the reaction Rh(acac)(cod)* → Rh(cyclo[CH2CH2CHCHCH2CHCHCH])(acac)* + H* on Rh(211) precovered with 11.2 B per nm² (1.78 nm² cell, acac: acetylacetonate, cod: 1,5-cyclooctadiene) was studied in harmonic transition-state theory on rev-vdW-DF2 (remark: this method missed its lab check on clean surfaces' barriers; the barrier may be far too high, as the path may not begin at the reactant's lowest pose; may be too fast, as any rise to the separated fragments isn't counted), where its log₁₀ of the surface reaction probability per collision from the gas phase at 300 °C equals 0.0. the dissociation of adsorbed MoO2Cl2 into adsorbed MoO2Cl and Cl on B-precovered Mo(321) (16.2 B atoms per nm²) (cell cross-section 1.11 nm^2) was studied in harmonic transition-state theory on r2SCAN+rVV10//rev-vdW-DF2 (remark: the same calculation in rev-vdW-DF2 missed its lab check on clean surfaces' barriers; the barrier may be far too high, as the path may not begin at the reactant's lowest pose; the search may have missed a lower arrangement of the layer; may be too fast, as any rise to the separated fragments isn't counted), where its log₁₀ of the surface reaction probability per collision from the gas phase at 300 °C equals 0.0. the reaction Ir(cod)(Cp)* → Ir(cod)* + (Cp)* on Ir(111) precovered with 7.4 O per nm² (1.61 nm² cell, cod: 1,5-cyclooctadiene) was studied in harmonic transition-state theory on r2SCAN+rVV10//rev-vdW-DF2 (remark: the same calculation in rev-vdW-DF2 missed its lab check on clean surfaces' barriers; any barrier to entering the layer is left out; DFT didn't follow the whole path; may be too fast, as any rise to the separated fragments isn't counted), where its log10 of the probability of reaction per impinging gas molecule at 300 °C, provided the layer does not block it equals -5.4. Within harmonic transition-state theory on optB88-vdW//rev-vdW-DF2, the reaction chd* → cyclo[CH2CHCHCHCHCH]* + H* on Ru(0001) precovered with 1.3 cod per nm² (1.59 nm² cell, chd: 1,3-cyclohexadiene, cod: 1,5-cyclooctadiene) (remark: the same calculation in rev-vdW-DF2 missed its lab check on clean surfaces' barriers; any barrier to entering the layer is left out; may be too fast, as any rise to the separated fragments isn't counted) is found to have a log10 of the probability of reaction per impinging gas molecule at 300 °C, provided the layer does not block it of 0.0.